At the GGA-PBEsol level, CoNi3O6 [R3] (remark: doubtful: it includes the strain energy of another functional's geometry) shows an energy of mixing from Ni2O3 and Co2O3 in the R-3c structure of 2.289 meV/atom. According to GGA-PBEsol, CoNiO3 [R3c] (remark: doubtful: it includes the strain energy of another functional's geometry) has an energy of mixing from Ni2O3 and Co2O3 in the R-3c structure of -0.243 meV/atom.